Calculated properties

melt-quenched amorphous InGaZnO4 (quench rate 3 K/ps), O atom (bonded to 1 In, 1 Ga and 2 Zn; 2.98 Å from the defect) at interstitial H (charge -1; as a hydroxyl; nearest metals Zn at 2.5 Å, Zn at 2.6 Å, Ga at 2.7 Å, Zn at 2.8 Å and Ga at 3.2 Å) / LAK on r²SCAN geometries (remark: such values missed their lab check; a learned potential made the glass; metals trap two of the electrons, and in HSE06 such forms are almost never as stable as charge +1; includes a lasting rearrangement of the glass) / ¹⁷O quadrupole coupling C_Q (eQV_zz/h): -2.69 MHz